Computed values

compound & system & functional & remark & result \\
\hline
gas-phase dissociative ionization e⁻ + ZnMeEt → ZnMe⁺ + C2H5 + 2 e⁻ & - & PBE0-D3(BJ)//ωB97X-D3(BJ) & not checked against measurements & thermochemical threshold energy at 0 K 10.04 eV \\
formation of the SiHF2⁺/F⁻ ion pair in electron collisions with free SiHF3 molecules & - & CCSD(T)//ωB97X-D3(BJ) & not checked against measurements & thermochemical threshold energy at 0 K 12.07 eV \\
gas-phase reaction Sn(dmamp)2 + H2O → Sn(OH)(dmamp) + Hdmamp & dmamp: 1-dimethylamino-2-methyl-2-propoxo & PBE0-D3(BJ) & not checked against measurements; the saddle lies below the separated products; the barrier from the reactants' complex may be much higher & activation enthalpy at 298 K (one step, from separated reactants) 31.6 kJ/mol; activation entropy at 298 K and 1 bar (one step, from separated reactants) -161 J/(mol K) \\
*SiClI3 → *SiI3 + *Cl on CoSi2(111) (Si-terminated) & - & harmonic transition-state theory on rev-vdW-DF2 & this method missed its lab check on barriers & log10 of the forward rate constant in s⁻¹ (200 °C) 4.4; log10 of the forward rate constant in s⁻¹ (300 °C) 6.0; log10 of the forward rate constant in s⁻¹ (400 °C) 7.1; log10 of the backward rate constant in s⁻¹ (300 °C, per site at unit coverages) -3.0; log10 of the reaction probability per collision from the gas (300 °C) -5.8 \\
the aqueous cleavage of the Si-N bond of SiH(OH)2-NHSiH3 (a cluster model of silicon nitride) by OH⁻ & 3 further explicit waters, etchant at 1 mol/L, associative path & ωB97M-V/SMD//B3LYP-D4 & this method missed its lab check; the change with temperature is unreliable; ωB97M-V's Si-N barriers are far below those from measured etch rates & Gibbs energy barrier at 80 °C (largest rise from the reactants or any minimum reached first) 55.0 kJ/mol; log10 of the Eyring rate per bond in s⁻¹ (80 °C, 1 mol/L of etchant) 4.7 \\
the gas-phase dissociation Mo(NtBu)2Br⁺ → Mo(NtBu)Br⁺ + NtBu & - & ωB97M-V//ωB97X-D3(BJ) & not checked against measurements & dissociation energy at 0 K 4.23 eV \\
wurtzite Al0.67Sc0.33N with Y on 8.33% of the cation sites & (0001) film at 0% biaxial strain, one quasi-random Al28Sc16Y4N48 cell & r2SCAN+rVV10 & - & mean Bader charge of Al 2.49 e; mean Bader charge of Sc 1.88 e; mean Bader charge of Y 1.96 e; mean Bader charge of N -2.24 e \\
tetragonal (P42/nmc) ZrO2 with N on 3.12% of the anion sites and H on 3.12% of the anion sites & stress-free, Zr32O60N2H2 cell & r2SCAN+rVV10 & not checked against measurements & shortest edge of the pseudocubic cell 5.078 Å; middle edge of the pseudocubic cell 5.085 Å; longest edge of the pseudocubic cell 5.183 Å \\